At the MACE-MPA-0 (machine-learned potential) level, K2NaTa3O9 (potassium sodium tantalum oxide) (space group #164) shows a V/N of 12.9 Å³ per atom.